DFT results

An O atom (neighbours Zn at 1.93 Å (which has 4 O), Zn at 1.97 Å (4 O), Zn at 2.00 Å (4 O), Zn at 2.01 Å (5 O); 3.9 Å from the defect) at an O vacancy holding one H (charge -1; as H on metal; the missing O was bonded to 1 In, 2 Ga and 1 Zn; nearest metals Ga at 1.8 Å, In at 2.5 Å, Ga at 2.5 Å, Zn at 2.7 Å and Zn at 2.9 Å) in low-density amorphous InGaZnO4 (5.53 g/cm³) was studied in HSE06 on r²SCAN geometries (remark: such values missed their lab check; a learned potential made the glass; it may ionize in a larger cell; metals trap two of the electrons, and in HSE06 such forms are almost never as stable as charge +1; includes a lasting rearrangement of the glass; the sign means little, as η is near 1), where its ¹⁷O quadrupolar coupling constant C_Q equals -1.80 MHz and its quadrupolar asymmetry parameter η_Q equals 0.83.
HfCl4 adsorbed on a full inhibitor layer of aniline (bound by aniline → C6H6N* + H*; 1.4 per nm²), less one molecule per cell, on dried a-SiO2 with strained, exposed Si sites and 1.4 free OH/nm² (1.45 nm² cell) was studied in HSE06-D3(BJ)//r²SCAN+rVV10 (remark: not checked against measurements; one patch of a glass that a learned potential made; the slab has a lower form), where its energy of molecular adsorption, with negative values meaning bound equals -1.51 eV.
In on Si's site next to In on Si's site in diamond cubic Si (Fd-3m) (charge -1, spin 1/2, about D3d symmetry, nucleus: Si with 3 Si at 2.33 to 2.34 Å and 1 In at 2.51 Å, 2.51 Å from the atom with the most spin, mean of 6 alike) was studied in r²SCAN on HSE06 geometries, where its net unpaired spin inside the atomic Voronoi polyhedron equals 0.030 electrons.
zirconium solute at the Σ3[1-10](112) symmetrical tilt grain boundary in body-centered cubic molybdenum (one solute atom per 0.73 nm²) was studied in DFT (PBEsol) (remark: only its sign in r2SCAN was checked against measurements), where its Rice-Wang ΔW_sep per solute, most favorable free-surface site on either side of the fracture (< 0 embrittling) equals -0.99 eV.
the bond-breaking step RuO3* → RuO2* + O* on iodine-precovered ruthenium (0001), 5.9 I nm⁻² (1.02 nm² cell) was studied in harmonic transition-state theory on rev-vdW-DF2 (remark: this method missed its lab check on clean surfaces' barriers; the saddle has no imaginary mode on a rigid slab), where its log10 k_f(200 °C) in s⁻¹ equals 11.4, its log10 k_f(300 °C) in s⁻¹ equals 11.6, its log10 k_f(400 °C) in s⁻¹ equals 11.7 and its log10(k_rev/s⁻¹) at 300 °C, per site at unit coverages equals 2.5.
Within DD-r²SCAN, interstitial Co in monoclinic HfO2 (P21/c) (net spin 2 μB at charge +1 and 1 μB at charge 0, in a metastable form at charge +1) (remark: such values missed their lab check) is found to have a ΔE_rel at q = +1, initial geometry q = 0 of 1.33 eV, a Huang–Rhys factor on the q = +1 potential energy surface, starting from the q = 0 structure of 52, an effective phonon frequency ħΩ for charge state +1 in the +1/0 configuration coordinate diagram of 21 meV, a ΔE_rel at q = 0, initial geometry q = +1 of 1.45 eV, a Huang–Rhys factor on the q = 0 potential energy surface, starting from the q = +1 structure of 49 and an effective phonon frequency ħΩ for charge state 0 in the +1/0 configuration coordinate diagram of 26 meV.